Calculated properties

We ran SevenNet-0 (machine-learned potential) on neptunium phosphide in No. 187 and found that its bulk modulus is 80 GPa.